First-principles data

## monoclinic Co3RuNi4Si4 (Cm)
r²SCAN results
spin polarisation near the Fermi level: -32.61 %
maximum site-projected spin moment: 1.280 μB
configurational energy (Pm ordering taken as zero): 1.700 meV atom⁻¹

## In3Y4BN8 (P3m1), at 2.5 GPa
SevenNet-l3i5 (machine-learned potential) results
volume: 15.9 Å³ per atom